compound & symmetry & case & functional & remark & result \\
\hline
trigonal AgBiCuSn & No. 156 & - & DFT-PBE & - & formation enthalpy 0.05 eV atom⁻¹ \\
monoclinic Al$_2$Bi$_2$Li$_3$ & No. 12 & +2% biaxial strain in the (010) plane, other dimensions held & DFT-PBEsol & - & electronic density of states near the Fermi level (within about 0.2 eV) 0.237 states/eV per atom; strain-induced change in total energy 4.808 meV per atom; average in-plane stress (σ$_{xx}$ + σ$_{yy}$)/2 (tensile > 0) 1.671 GPa \\
monoclinic BNaO$_3$Zn & No. 15 & - & LAK & doubtful: it includes the strain energy of another functional's geometry & formation enthalpy -2.18 eV atom⁻¹ \\
trigonal ordered Mg$_{0.25}$Zn$_{0.75}$Se & No. 156 & on the lattice of MgZn3S4 & DFT-PBEsol & - & nearest-neighbor distance averaged over all atoms 2.338 Å; mean distance d$_{avg}$ of the 4 nearest atoms from the Se site 2.352 Å \\
tetragonal mercury(II) hexafluorosilicate & No. 123 & - & PBE+D3(BJ) & - & atomic volume 18.9 Å^3/atom \\
TaMoSSe3 & P3m1 & - & PBE+D3(BJ) & - & atomic volume 19.9 Å^3/atom \\
trigonal C$_2$NbSi & No. 156 & - & DFT (r2SCAN) & - & atomic volume 12.2 Å^3/atom \\
orthorhombic Ag$_3$Cu$_2$GaNi$_2$ & No. 47 & -1% biaxial strain in the (001) plane & DFT-PBE & - & d$_{max}$ from Cu to its first coordination shell 2.757 Å \\